DFT results

At the r2SCAN+U level, MgFeF6 [P21/c] shows a volume of 12.3 Å³ per atom.
According to r2SCAN+U, rhombohedral GdCr₃(BO₃)₄ has an energy of formation of -2.75 eV per atom.
At the r2SCAN level, Y₃Sc₂Al₅B₂₀ [Cmmm] shows an energy of formation of -0.53 eV per atom.
According to HSE06, AcBO₃ [Pnma] has a theoretical least direct gap of 6.65 eV.
At the r2SCAN level, Sr2NiIrO6 [C2/m] shows a net moment of 0.00 μB per atom.
According to HSE06, ordered Cs₀.₅Li₀.₅Br [P4/nmm] has a theoretical least direct gap of 5.63 eV, a density of 3.67 g/cm³ and an energy above competing phases of 7 meV/atom.
According to LDA against the same mixture, Ti₆Nb₇Mo₃Cu₂ [P4mm] (compare: mixture) has an energy in LDA above the mixture of its competing phases of 29 meV per atom.
At the the learned potential PET-MAD, at its own relaxed structure and not DFT's level, AuRuC₃N₃ [C2/m] shows a volume in a learned potential, at its own relaxed structure of 15.24 Å³ per atom, a formation energy in a learned potential, at its own relaxed structures of 0.472 eV per atom and an energy above rivals in a learned potential, at its own relaxed structures of 478 meV per atom.